formula	system	theory	remark	result
B-doped silica glass with B/Si = 4/15 (simulated as Si30B8O72)	reaction B-O + NH3 → B-NH2 + H-O of one molecule with one B-O bond, for one 1.37 Å B–O bond chosen for a low-energy transition state, attacked B bonded to 3 O, leaving O bonded to 1 B and 1 Si with a bond angle of 124°	rev-vdW-DF2 on r²SCAN+rVV10 geometries	the same calculation in r2SCAN+rVV10 missed its lab check on reaction energies; the glass is a bond-switching model	reaction energy relative to the gas-phase molecule and the pristine glass (negative = exothermic) -0.34 eV
Cl loss from SiClOCH(CH3)2* to give SiOCH(CH3)2* and Cl* on Si-terminated C49-TiSi2(021) (a axis shortest, b axis longest)	-	optB88-vdW//rev-vdW-DF2	not checked against measurements	reaction energy for separately adsorbed reactants and products -0.49 eV
dissociation of adsorbed CH2OH into adsorbed CHOH and H on O-precovered Ru(0001) (3.9 O atoms per nm²)	A = 1.02 nm²	rev-vdW-DF2	not checked against measurements	reaction energy for separately adsorbed reactants and products -0.19 eV
*MoCl4 + *Si → *MoCl3 + *SiCl on Mo(111)	-	RPBE//rev-vdW-DF2	this method puts whole depositions too far uphill	reaction energy for separately adsorbed reactants and products -1.21 eV
elementary step CHCCHC* → 2CHC* on the Ir(211) surface	-	rev-vdW-DF2	not checked against measurements	reaction energy for separately adsorbed reactants and products -0.98 eV
amorphous Al2O3 with 7.2 OH/nm²	reaction [C2H5O]* + MoOCl4 → Cl* + [C2H5O]MoOCl3 at a full inhibitor layer of ethanol (bound by EtOH + OH* → C2H5O* + H2O; 5.4 per nm²), supercell area of 1.11 nm²	HSE06-D3(BJ)//r²SCAN+rVV10	not checked against measurements; one patch of a glass that a learned potential made; the slab has a lower form	adsorbed-product state energy with respect to the isolated reactants -0.84 eV; ΔE_r for non-interacting reactants going to non-interacting products -0.60 eV
cleavage of CH2CH* into CH2* and CH* on PtSi(011) terminated by Si (axis convention b < a < c)	-	r²SCAN+rVV10//rev-vdW-DF2	not checked against measurements; the surface itself rearranges	reaction energy for separately adsorbed reactants and products 1.30 eV
I loss from SiClI3* to give SiClI2* and I* on the Si-terminated (10-11) facet of hexagonal-phase MoSi2	-	rev-vdW-DF2	not checked against measurements; the surface itself rearranges	reaction energy for separately adsorbed reactants and products -1.45 eV
adsorbed Ru(C2H5)Cl3 + adsorbed H → adsorbed RuCl3 + adsorbed C2H6 on Al-terminated RuAl(100)	-	optB88-vdW//rev-vdW-DF2	this method puts whole depositions too far uphill; a bond is so stretched that an adsorbate may be little more than its pieces	reaction energy for separately adsorbed reactants and products 0.34 eV
dissociation of adsorbed SiHCl2 into adsorbed SiHCl and Cl on Rh(111)	-	optB88-vdW//rev-vdW-DF2	not checked against measurements	reaction energy for separately adsorbed reactants and products -0.58 eV
reaction SiF* → F* + Si* on Si-terminated MnP-type RhSi(011) (axes b < a < c)	-	optB88-vdW//rev-vdW-DF2	not checked against measurements	reaction energy for separately adsorbed reactants and products -0.36 eV
step in which adsorbed MoCl4 and adsorbed SiI3 react to give adsorbed MoCl3 and adsorbed SiClI3 on Si-terminated Mo3Si(110)	-	rev-vdW-DF2	this method puts whole depositions too far uphill	reaction energy for separately adsorbed reactants and products -0.23 eV